Simulation summary

1. Hf2Ti2Te3Se3 in Pm, 1 + 1 superlattice: DFT (PBEsol) average volume per atom 22.8 Å³ per atom